orthorhombic PdK2S2 in Cmc2_1
functional: N12
volume: 24.5 Å³/atom